Computed values

| Compound | System | Theory | Remark | Core-level Zn 2p3/2 binding-energy shift (relative to the substrate's own line) [eV] |
|---|---|---|---|---|
| wurtzite ZnO(10-10) bearing 11.9 F per nm² after fluorination | surface Zn atom (bonded to 2 O and 2 F, and to O of the adsorbate; 2.6 Å below the adsorbate-free surface's top heavy atom) beside reacted acetylacetone (enol) (split into C5H7O2 (on Zn) and H (on O)), coverage = 0.75/nm2 | HSE06 ΔSCF on r2SCAN+rVV10 geometries | its lab check passed, but had no case like this; the surface is metastable, as it has a lower form; other products may be lower | 0.69 |